Computed values

| compound | case | functional | remark | Bader charge of the attacked W [e] | Bader charge of the leaving O [e] | Bader charge of the molecule's Cl [e] | Bader charge of the transferred H [e] |
|---|---|---|---|---|---|---|---|
| a-WO₃ | reaction W-O + HCl → W-Cl + H-O of one molecule with one W-O bond, transition structure for scission of a representative 1.93 Å bond in a 109° W–O–W bridge, target W bound to 6 O, departing O to 2 W | r2SCAN+rVV10 | a learned potential made the glass; its cells are open ones, with large voids; the attacked bond doesn't fully break | 3.05 | -1.18 | -0.53 | 0.60 |